{"formula": "an isolated pair of neutral Ca and La atoms", "case": "lowest electronic state found, relative to the separate atoms", "xc": "scalar-relativistic CCSD(T)", "remark": "not checked against measurements; less sure, as one determinant describes the pair poorly", "energy relative to the separated atoms at R = 2.2 Å [eV]": 2.957, "energy relative to the separated atoms at R = 2.4 Å [eV]": 1.671, "energy relative to the separated atoms at R = 2.8 Å [eV]": 0.562}
{"formula": "pair of neutral Nb and Re atoms in vacuum", "case": "lowest electronic state found, relative to the separate atoms", "xc": "scalar-relativistic PBE0", "remark": "not checked against measurements", "energy relative to the separated atoms at R = 0.8 Å [eV]": 621.2, "energy relative to the separated atoms at R = 0.9 Å [eV]": 367.0, "energy relative to the separated atoms at R = 1 Å [eV]": 217.7}
{"formula": "an isolated pair of neutral Mg and Ba atoms", "case": "lowest electronic state found, relative to the separate atoms", "xc": "scalar-relativistic LDA", "remark": "not checked against measurements", "energy relative to the separated atoms at R = 0.5 Å [eV]": 1232.1, "energy relative to the separated atoms at R = 0.6 Å [eV]": 731.2, "energy relative to the separated atoms at R = 0.7 Å [eV]": 446.9, "energy relative to the separated atoms at R = 0.8 Å [eV]": 277.7, "energy relative to the separated atoms at R = 0.9 Å [eV]": 179.9, "energy relative to the separated atoms at R = 1 Å [eV]": 122.6}
{"formula": "pair of neutral Ca and Te atoms in vacuum", "case": "lowest electronic state found, relative to the separate atoms", "xc": "scalar-relativistic PBE0", "remark": "not checked against measurements", "energy relative to the separated atoms at R = 2 Å [eV]": 1.990, "energy relative to the separated atoms at R = 2.2 Å [eV]": -1.032, "energy relative to the separated atoms at R = 2.4 Å [eV]": -2.383}
{"formula": "pair of neutral K and Cd atoms in vacuum", "case": "lowest electronic state found, relative to the separate atoms", "xc": "scalar-relativistic r²SCAN", "remark": "not checked against measurements", "energy relative to the separated atoms at R = 3.25 Å [eV]": -0.046, "energy relative to the separated atoms at R = 3.5 Å [eV]": -0.126}
{"formula": "pair of neutral Cl atoms in vacuum", "case": "lowest electronic state found, relative to the separate atoms", "xc": "scalar-relativistic LDA", "remark": "not checked against measurements", "energy relative to the separated atoms at R = 0.45 Å [eV]": 931.9, "energy relative to the separated atoms at R = 0.5 Å [eV]": 697.6, "energy relative to the separated atoms at R = 0.6 Å [eV]": 421.9, "energy relative to the separated atoms at R = 0.7 Å [eV]": 275.3, "energy relative to the separated atoms at R = 0.8 Å [eV]": 184.9, "energy relative to the separated atoms at R = 0.9 Å [eV]": 120.1}
{"formula": "pair of neutral Ar and Sb atoms in vacuum", "case": "lowest electronic state found, relative to the separate atoms", "xc": "scalar-relativistic ωB97M-V", "remark": "not checked against measurements", "energy relative to the separated atoms at R = 2 Å [eV]": 4.544, "energy relative to the separated atoms at R = 2.2 Å [eV]": 2.660, "energy relative to the separated atoms at R = 2.4 Å [eV]": 1.811, "energy relative to the separated atoms at R = 2.6 Å [eV]": 1.169, "energy relative to the separated atoms at R = 2.8 Å [eV]": 0.641, "energy relative to the separated atoms at R = 3 Å [eV]": 0.340}
{"formula": "pair of neutral O and Pt atoms in vacuum", "case": "lowest electronic state found, relative to the separate atoms", "xc": "scalar-relativistic MP2", "remark": "not checked against measurements", "energy relative to the separated atoms at R = 0.2 Å [eV]": 9725.7, "energy relative to the separated atoms at R = 0.25 Å [eV]": 6004.8, "energy relative to the separated atoms at R = 0.3 Å [eV]": 3889.5, "energy relative to the separated atoms at R = 0.35 Å [eV]": 2596.9, "energy relative to the separated atoms at R = 0.4 Å [eV]": 1799.5, "energy relative to the separated atoms at R = 0.45 Å [eV]": 1286.4}
{"formula": "pair of neutral P and Tl atoms in vacuum", "case": "lowest electronic state found, relative to the separate atoms", "xc": "scalar-relativistic Hartree-Fock", "remark": "not checked against measurements; lacks spin-orbit coupling, which matters here", "energy relative to the separated atoms at R = 1.6 Å [eV]": 12.51, "energy relative to the separated atoms at R = 1.8 Å [eV]": 5.697, "energy relative to the separated atoms at R = 2 Å [eV]": 2.150, "energy relative to the separated atoms at R = 2.2 Å [eV]": 0.604, "energy relative to the separated atoms at R = 2.4 Å [eV]": -0.259}
{"formula": "an isolated pair of neutral Zn and Mo atoms", "case": "lowest electronic state found, relative to the separate atoms", "xc": "scalar-relativistic MP2", "remark": "not checked against measurements", "energy relative to the separated atoms at R = 0.3 Å [eV]": 8055.1, "energy relative to the separated atoms at R = 0.35 Å [eV]": 5424.2, "energy relative to the separated atoms at R = 0.4 Å [eV]": 3757.9, "energy relative to the separated atoms at R = 0.45 Å [eV]": 2682.6, "energy relative to the separated atoms at R = 0.5 Å [eV]": 1976.5, "energy relative to the separated atoms at R = 0.6 Å [eV]": 1059.1}
{"formula": "pair of neutral K and Ag atoms in vacuum", "case": "lowest electronic state found, relative to the separate atoms", "xc": "scalar-relativistic Hartree-Fock", "remark": "not checked against measurements", "energy relative to the separated atoms at R = 2 Å [eV]": 3.419, "energy relative to the separated atoms at R = 2.2 Å [eV]": 1.702, "energy relative to the separated atoms at R = 2.4 Å [eV]": 0.740}
{"formula": "pair of neutral Y and Bi atoms in vacuum", "case": "lowest electronic state found, relative to the separate atoms", "xc": "scalar-relativistic PBE0", "remark": "not checked against measurements; lacks spin-orbit coupling, which matters here", "energy relative to the separated atoms at R = 1.1 Å [eV]": 196.9, "energy relative to the separated atoms at R = 1.2 Å [eV]": 133.3, "energy relative to the separated atoms at R = 1.3 Å [eV]": 91.57, "energy relative to the separated atoms at R = 1.4 Å [eV]": 63.10, "energy relative to the separated atoms at R = 1.5 Å [eV]": 43.40, "energy relative to the separated atoms at R = 1.6 Å [eV]": 29.84}
{"formula": "pair of neutral Zr and Pt atoms in vacuum", "case": "lowest electronic state found, relative to the separate atoms", "xc": "scalar-relativistic LDA", "remark": "not checked against measurements", "energy relative to the separated atoms at R = 0.35 Å [eV]": 10467.2, "energy relative to the separated atoms at R = 0.4 Å [eV]": 7195.0, "energy relative to the separated atoms at R = 0.45 Å [eV]": 5032.9, "energy relative to the separated atoms at R = 0.5 Å [eV]": 3562.1, "energy relative to the separated atoms at R = 0.6 Å [eV]": 1914.1, "energy relative to the separated atoms at R = 0.7 Å [eV]": 1105.3}
{"formula": "pair of neutral Mg and P atoms in vacuum", "case": "lowest electronic state found, relative to the separate atoms", "xc": "scalar-relativistic r²SCAN", "remark": "not checked against measurements", "energy relative to the separated atoms at R = 0.4 Å [eV]": 873.6, "energy relative to the separated atoms at R = 0.45 Å [eV]": 674.0, "energy relative to the separated atoms at R = 0.5 Å [eV]": 521.3, "energy relative to the separated atoms at R = 0.6 Å [eV]": 295.0, "energy relative to the separated atoms at R = 0.7 Å [eV]": 173.3, "energy relative to the separated atoms at R = 0.8 Å [eV]": 107.4}
{"formula": "pair of neutral Ni and Re atoms in vacuum", "case": "lowest electronic state found, relative to the separate atoms", "xc": "scalar-relativistic Hartree-Fock", "remark": "not checked against measurements; lacks spin-orbit coupling, which matters here", "energy relative to the separated atoms at R = 1.6 Å [eV]": 13.31, "energy relative to the separated atoms at R = 1.8 Å [eV]": 6.862, "energy relative to the separated atoms at R = 2 Å [eV]": 3.788}
{"formula": "pair of neutral Se and Te atoms in vacuum", "case": "lowest electronic state found, relative to the separate atoms", "xc": "scalar-relativistic PBE0", "remark": "not checked against measurements", "energy relative to the separated atoms at R = 2.2 Å [eV]": -3.085}
{"formula": "pair of neutral Be and Cd atoms in vacuum", "case": "lowest electronic state found, relative to the separate atoms", "xc": "scalar-relativistic ωB97M-V", "remark": "not checked against measurements", "energy relative to the separated atoms at R = 1.5 Å [eV]": 6.919, "energy relative to the separated atoms at R = 1.6 Å [eV]": 5.071, "energy relative to the separated atoms at R = 1.8 Å [eV]": 2.642, "energy relative to the separated atoms at R = 2 Å [eV]": 1.336, "energy relative to the separated atoms at R = 2.2 Å [eV]": 0.647, "energy relative to the separated atoms at R = 2.4 Å [eV]": 0.292}
{"formula": "an isolated pair of neutral La and Ta atoms", "case": "lowest electronic state found, relative to the separate atoms", "xc": "scalar-relativistic LDA", "remark": "not checked against measurements", "energy relative to the separated atoms at R = 0.4 Å [eV]": 8639.4, "energy relative to the separated atoms at R = 0.45 Å [eV]": 5958.5, "energy relative to the separated atoms at R = 0.5 Å [eV]": 4254.9, "energy relative to the separated atoms at R = 0.6 Å [eV]": 2320.2, "energy relative to the separated atoms at R = 0.7 Å [eV]": 1320.3, "energy relative to the separated atoms at R = 0.8 Å [eV]": 777.7}
{"formula": "pair of neutral Ge and Cs atoms in vacuum", "case": "lowest electronic state found, relative to the separate atoms", "xc": "scalar-relativistic r²SCAN", "remark": "not checked against measurements", "energy relative to the separated atoms at R = 2.2 Å [eV]": 1.593, "energy relative to the separated atoms at R = 2.4 Å [eV]": 0.308, "energy relative to the separated atoms at R = 2.6 Å [eV]": -0.809, "energy relative to the separated atoms at R = 2.8 Å [eV]": -1.436}
{"formula": "an isolated pair of neutral Cd and Te atoms", "case": "lowest electronic state found, relative to the separate atoms", "xc": "scalar-relativistic ωB97M-V", "remark": "not checked against measurements", "energy relative to the separated atoms at R = 1.4 Å [eV]": 48.74, "energy relative to the separated atoms at R = 1.5 Å [eV]": 31.75, "energy relative to the separated atoms at R = 1.6 Å [eV]": 20.61, "energy relative to the separated atoms at R = 1.8 Å [eV]": 8.249, "energy relative to the separated atoms at R = 2 Å [eV]": 2.706, "energy relative to the separated atoms at R = 2.2 Å [eV]": 0.345}
{"formula": "pair of neutral H and Sb atoms in vacuum", "case": "lowest electronic state found, relative to the separate atoms", "xc": "scalar-relativistic CCSD(T)", "remark": "not checked against measurements", "energy relative to the separated atoms at R = 0.25 Å [eV]": 675.3, "energy relative to the separated atoms at R = 0.3 Å [eV]": 456.5, "energy relative to the separated atoms at R = 0.35 Å [eV]": 315.9, "energy relative to the separated atoms at R = 0.4 Å [eV]": 223.7, "energy relative to the separated atoms at R = 0.45 Å [eV]": 162.3, "energy relative to the separated atoms at R = 0.5 Å [eV]": 120.6}
{"formula": "pair of neutral Ru and Ba atoms in vacuum", "case": "lowest electronic state found, relative to the separate atoms", "xc": "scalar-relativistic ωB97M-V", "remark": "not checked against measurements", "energy relative to the separated atoms at R = 1.4 Å [eV]": 38.14, "energy relative to the separated atoms at R = 1.5 Å [eV]": 22.28, "energy relative to the separated atoms at R = 1.6 Å [eV]": 12.20, "energy relative to the separated atoms at R = 1.8 Å [eV]": 2.042, "energy relative to the separated atoms at R = 2 Å [eV]": -1.260, "energy relative to the separated atoms at R = 2.2 Å [eV]": -1.908}
{"formula": "pair of neutral Mn and Fe atoms in vacuum", "case": "lowest electronic state found, relative to the separate atoms", "xc": "scalar-relativistic r²SCAN", "remark": "not checked against measurements", "energy relative to the separated atoms at R = 0.2 Å [eV]": 11812.9, "energy relative to the separated atoms at R = 0.25 Å [eV]": 7155.5, "energy relative to the separated atoms at R = 0.3 Å [eV]": 4587.9, "energy relative to the separated atoms at R = 0.35 Å [eV]": 3106.4, "energy relative to the separated atoms at R = 0.4 Å [eV]": 2200.1, "energy relative to the separated atoms at R = 0.45 Å [eV]": 1567.7}
{"formula": "pair of neutral Sn and Os atoms in vacuum", "case": "lowest electronic state found, relative to the separate atoms", "xc": "scalar-relativistic CCSD(T)", "remark": "not checked against measurements", "energy relative to the separated atoms at R = 1 Å [eV]": 296.4}
{"formula": "pair of neutral Cl and Cd atoms in vacuum", "case": "lowest electronic state found, relative to the separate atoms", "xc": "scalar-relativistic LDA", "remark": "not checked against measurements", "energy relative to the separated atoms at R = 2.2 Å [eV]": -2.318}
{"formula": "an isolated pair of neutral Se and Sn atoms", "case": "lowest electronic state found, relative to the separate atoms", "xc": "scalar-relativistic CCSD(T)", "remark": "not checked against measurements", "energy relative to the separated atoms at R = 2 Å [eV]": -2.828, "energy relative to the separated atoms at R = 2.2 Å [eV]": -4.310}
{"formula": "pair of neutral He and Bi atoms in vacuum", "case": "lowest electronic state found, relative to the separate atoms", "xc": "scalar-relativistic MP2", "remark": "not checked against measurements", "energy relative to the separated atoms at R = 0.1 Å [eV]": 10043.8, "energy relative to the separated atoms at R = 0.125 Å [eV]": 6829.1, "energy relative to the separated atoms at R = 0.15 Å [eV]": 4851.9, "energy relative to the separated atoms at R = 0.2 Å [eV]": 2708.1, "energy relative to the separated atoms at R = 0.25 Å [eV]": 1685.5, "energy relative to the separated atoms at R = 0.3 Å [eV]": 1124.7}
{"formula": "pair of neutral Ca and Rh atoms in vacuum", "case": "lowest electronic state found, relative to the separate atoms", "xc": "scalar-relativistic PBE0", "remark": "not checked against measurements", "energy relative to the separated atoms at R = 0.25 Å [eV]": 9392.3, "energy relative to the separated atoms at R = 0.3 Å [eV]": 6263.9, "energy relative to the separated atoms at R = 0.35 Å [eV]": 4242.4, "energy relative to the separated atoms at R = 0.4 Å [eV]": 2953.0, "energy relative to the separated atoms at R = 0.45 Å [eV]": 2126.2, "energy relative to the separated atoms at R = 0.5 Å [eV]": 1569.0}
{"formula": "pair of neutral Ca and Ru atoms in vacuum", "case": "lowest electronic state found, relative to the separate atoms", "xc": "scalar-relativistic LDA", "remark": "not checked against measurements", "energy relative to the separated atoms at R = 0.6 Å [eV]": 875.7, "energy relative to the separated atoms at R = 0.7 Å [eV]": 516.7, "energy relative to the separated atoms at R = 0.8 Å [eV]": 298.0, "energy relative to the separated atoms at R = 0.9 Å [eV]": 174.1, "energy relative to the separated atoms at R = 1 Å [eV]": 103.8, "energy relative to the separated atoms at R = 1.1 Å [eV]": 62.38}
{"formula": "an isolated pair of neutral Ge and I atoms", "case": "lowest electronic state found, relative to the separate atoms", "xc": "scalar-relativistic PBE0", "remark": "not checked against measurements", "energy relative to the separated atoms at R = 2.2 Å [eV]": -2.336}
{"formula": "pair of neutral Ni and Sn atoms in vacuum", "case": "lowest electronic state found, relative to the separate atoms", "xc": "scalar-relativistic CCSD(T)", "remark": "not checked against measurements", "energy relative to the separated atoms at R = 0.8 Å [eV]": 395.8, "energy relative to the separated atoms at R = 0.9 Å [eV]": 249.6, "energy relative to the separated atoms at R = 1 Å [eV]": 158.3, "energy relative to the separated atoms at R = 1.1 Å [eV]": 98.76, "energy relative to the separated atoms at R = 1.2 Å [eV]": 61.25, "energy relative to the separated atoms at R = 1.4 Å [eV]": 23.80}
{"formula": "pair of neutral Al and Zn atoms in vacuum", "case": "lowest electronic state found, relative to the separate atoms", "xc": "scalar-relativistic LDA", "remark": "not checked against measurements", "energy relative to the separated atoms at R = 1.1 Å [eV]": 37.89, "energy relative to the separated atoms at R = 1.2 Å [eV]": 25.38, "energy relative to the separated atoms at R = 1.3 Å [eV]": 17.36, "energy relative to the separated atoms at R = 1.4 Å [eV]": 12.00, "energy relative to the separated atoms at R = 1.5 Å [eV]": 8.099, "energy relative to the separated atoms at R = 1.6 Å [eV]": 5.319}